LiV$_{2}$O$_{4}$ spinel by r2SCAN meta-GGA -> density 4.15 g/cm³, energy above competing phases 12 meV/atom, cohesive energy 5.80 eV/atom, states at Fermi level 0.15 per eV per atom
Cr$_{6}$WO$_{12}$ (R-3, no. 148) by r2SCAN meta-GGA -> density 5.32 g/cm³, cohesive energy 5.51 eV/atom
Y$_{2}$Pt$_{2}$Te$_{5}$ (C2/m, no. 12) by r2SCAN+rVV10 -> density 7.55 g/cm³, energy above competing phases 80 meV/atom, cohesive energy 4.75 eV/atom, states at Fermi level 0.19 per eV per atom
Bi$_{4}$O$_{5}$S (Cc, no. 9) by r2SCAN+rVV10 -> density 9.11 g/cm³, energy above competing phases 20 meV/atom, cohesive energy 3.96 eV/atom
KMn2H5 (Cmmm) by r2SCAN meta-GGA -> density 2.86 g/cm³, energy above competing phases 64 meV/atom, cohesive energy 2.45 eV/atom
copper(II) fluoride (CuF$_{2}$) (I4$_{1}$/amd, no. 141) by r2SCAN meta-GGA -> density 4.52 g/cm³, cohesive energy 3.63 eV/atom; vs observed: CuF2 (P21/c): density 4.85 g/cm³, cohesive energy 3.55 eV per atom (heats of formation)
Zn3Si5P6 (R3) by LAK -> density 3.15 g/cm³, energy above competing phases 3 meV/atom
SrSb2Te4 (I4/mmm) by r2SCAN meta-GGA -> density 5.77 g/cm³, energy above competing phases 131 meV/atom, cohesive energy 2.82 eV/atom, states at Fermi level 0.31 per eV per atom